Simulation summary

Crystal & Space group & Theory & Modulus of elasticity in shear [GPa] & E-modulus [GPa] & Poisson's ratio & Density [g cm⁻³] & Bulk modulus [GPa] & Universal anisotropy \\
\hline
tetragonal LaNiAuGe2 & P4/nmm & DFT (r2SCAN) & 55.4 & 143 & 0.29 & 9.57 & 114 & 0.27 \\